First-principles data

formula, method, remark, change of vacuum level on adding the sheet [eV]
1L PtTe2 contacted by Ag(100), r²SCAN+rVV10, -, 0.280
1L GaSe contacted by Al(111), r²SCAN+rVV10, -, -0.041
1L WSSe (S side down) contacted by Ag(100), r²SCAN+rVV10, -, -0.484
1L arsenene contacted by 1T-TaSe2, r²SCAN+rVV10, -, -0.157
1L PdSe2 contacted by 1T-TaS2, r²SCAN+rVV10, -, -0.100
monolayer BiOCl on 1T-TaS2, r²SCAN+rVV10, -, -0.022
1L antimonene contacted by Tl(0001), r²SCAN+rVV10, -, 0.484
1L BiOCl contacted by 1T-TaSe2, r²SCAN+rVV10, -, -0.005
1L α-In2Se3 (tetrahedral In down) contacted by Pt(110), r²SCAN+rVV10, the sheet didn't stay whole, 0.020